LaCo (R-3m) / r²SCAN / magnetic moment per atom 0.98 μ_B/atom
Fe2VSi (Ama2) / r²SCAN / magnetic moment per atom 0.92 μ_B/atom
Ti8Si16O47S (P1) / r2SCANh / magnetic moment per atom 0.00 μ_B/atom
Heusler Rh2MnGe (Fm-3m) / r²SCAN / magnetic moment per atom 1.25 μ_B/atom; vs expt.: saturation moment per atom 1.16 μB (L2_1 Heusler)
Ni3Sb (I4/mmm) / r²SCAN / magnetic moment per atom 0.01 μ_B/atom
AgIn3Se5 (C2221) / r2SCAN+rVV10 / magnetic moment per atom 0.00 μ_B/atom
FeCoGa2 (P4/mmm) / r²SCAN / magnetic moment per atom 0.00 μ_B/atom
rock salt LaTe / r²SCAN / magnetic moment per atom 0.00 μ_B/atom
NiIr2Ga2Ge2 (P4/mmm) / r²SCAN / magnetic moment per atom 0.00 μ_B/atom
CsCu5AuP2 (P3m1) / r²SCAN / magnetic moment per atom 0.00 μ_B/atom
Pd2Te3S (P21) / r2SCAN+rVV10 / magnetic moment per atom 0.00 μ_B/atom
Ti5Hg4 (I4/mmm) / r²SCAN (remark: the magnetic order is undecided) / magnetic moment per atom 0.00 μ_B/atom